Calculated properties

Within ωB97M-V//ωB97X-D3(BJ), the gas-phase electron–MoCl2Br3 collision process yielding the MoClBr3⁺ fragment ion, a neutral Cl atom and 2 free electrons (remark: not checked against measurements) is found to have a thermochemical threshold energy at 0 K of 10.37 eV.